Simulation summary

PtPdNi₂Si₂ (P4mm) (uniaxial [001] strain of -0.8%) was studied in PBEsol, where its density of states within about 0.2 eV of the Fermi level equals 0.151 states/eV per atom, its Drude plasma energy (mean over directions) equals 3.601 eV, its Drude plasma energy (in the basal plane) equals 3.760 eV, its Drude plasma energy (along c) equals 3.260 eV, its resistivity times mean free path, ρλ (mean over directions) equals 27.29 10⁻¹⁶ Ω m² and its resistivity times mean free path, ρλ (in the basal plane) equals 24.82 10⁻¹⁶ Ω m².
Within r2SCAN, ZrMoSiGe (Pmm2) is found to have a density of states within about 0.2 eV of the Fermi level of 0.685 states/eV per atom.
Within r2SCAN, GdIr3Pt2 (P6/mmm) is found to have a density of states within about 0.2 eV of the Fermi level of 0.774 states/eV per atom, a spin polarisation near the Fermi level of 2.20 %, a shear modulus (Hill average) of 102.1 GPa, a Young's modulus (Hill average) of 268.0 GPa, an elastic constant C11 of 350.5 GPa and an elastic constant C12 of 183.1 GPa.
Y₂CuZnAs₂O₂ (P4̄m2) (biaxially strained by +0.8% in the (110) plane) was studied in r2SCAN+D3(BJ), where its density of states within about 0.2 eV of the Fermi level equals 0.179 states/eV per atom, its energy relative to the unstrained cell equals 1.064 meV/atom and its mean in-plane stress, positive in tension equals 1.260 GPa.
Within HSE12s, K₂HfNbO₆ (Fm3̄m) is found to have a density of states within about 0.2 eV of the Fermi level of 0.467 states/eV per atom.
Within vdW-DF-cx, ZrSeTe (C2/m) (uniaxial [100] strain of -0.8%) is found to have a density of states within about 0.2 eV of the Fermi level of 0.136 states/eV per atom.
La₂Rh₄NiPdB₂ (I4/mmm) (uniaxial [001] strain of -1.5%) was studied in rev-vdW-DF2, where its density of states within about 0.2 eV of the Fermi level equals 0.149 states/eV per atom.
Within LDA, Ti₃MoSi₂Ge₂ (Pmm2) is found to have a density of states within about 0.2 eV of the Fermi level of 0.548 states/eV per atom.
TaVCN (P6₃mc) was studied in WC, where its density of states within about 0.2 eV of the Fermi level equals 0.428 states/eV per atom.
Within r2SCAN, CdHgSe₂ (P4/mmm) is found to have a density of states within about 0.2 eV of the Fermi level of 0.300 states/eV per atom and a mean Fermi velocity of 5.447 10⁵ m/s.
BaLaN₄ (C2) was studied in SCAN+rVV10, where its density of states within about 0.2 eV of the Fermi level equals 0.532 states/eV per atom.
Within r2SCAN+SOC, Ti₄PtAg (P4/mmm) is found to have a density of states within about 0.2 eV of the Fermi level of 0.530 states/eV per atom.
Within LDA, Cu₂MoBr₆ (R3̄) (biaxially strained by +1.2% in the (0001) plane) is found to have a density of states within about 0.2 eV of the Fermi level of 0.504 states/eV per atom, a spin polarisation near the Fermi level of 99.77 % and a largest spin moment on one atom of 2.050 μB.
Mo₃N (P6̄m2) was studied in HSE06, where its density of states within about 0.2 eV of the Fermi level equals 0.727 states/eV per atom and its mean Fermi velocity equals 3.630 10⁵ m/s.
TiWCrC₃ (P3m1) (lattice parameters set to TiWTaC₃ values) was studied in r2SCAN+rVV10, where its density of states within about 0.2 eV of the Fermi level equals 0.284 states/eV per atom, its spin polarisation near the Fermi level equals 21.64 % and its largest spin moment on one atom equals 2.367 μB.
Within HISS, hcp Al (P63/mmc) (+0.8% uniaxial strain along [0001]) (remark: doubtful: the k-mesh, or the interpolation on it, may be too coarse) is found to have a density of states within about 0.2 eV of the Fermi level of 0.358 states/eV per atom.
PdPtSb₂ (P3̄m1) was studied in HSE06, where its density of states within about 0.2 eV of the Fermi level equals 0.404 states/eV per atom.
Within r2SCAN, MgAg₃ (P6₃/mmc) is found to have a density of states within about 0.2 eV of the Fermi level of 0.253 states/eV per atom.
YScInGa (F-43m) was studied in PBEsol+SOC, where its density of states within about 0.2 eV of the Fermi level equals 0.556 states/eV per atom.
Au3Sn2In (P-6m2) was studied in MS-PBEl (remark: doubtful: it relaxed to a cell whose proportions differ from the given one's by over 8%), where its density of states within about 0.2 eV of the Fermi level equals 0.363 states/eV per atom.
Within PBEsol, Ca2AuZn3 (Cm) is found to have a density of states within about 0.2 eV of the Fermi level of 0.579 states/eV per atom, a shear modulus (Hill average) of 21.80 GPa, a Young's modulus (Hill average) of 58.23 GPa, a Drude plasma energy (mean over directions) of 4.389 eV, a resistivity times mean free path, ρλ (mean over directions) of 14.00 10⁻¹⁶ Ω m² and a Poisson's ratio (Hill average) of 0.335.
Ag₄Zn₂InGa (Cmmm) was studied in r2SCAN+SOC, where its density of states within about 0.2 eV of the Fermi level equals 0.275 states/eV per atom.
Within r2SCAN, Sr₂NiAl₂Ga (P6̄m2) is found to have a density of states within about 0.2 eV of the Fermi level of 0.693 states/eV per atom.
AuPbBi (F4̄3m) was studied in MS0, where its density of states within about 0.2 eV of the Fermi level equals 0.373 states/eV per atom and its mean Fermi velocity equals 8.296 10⁵ m/s.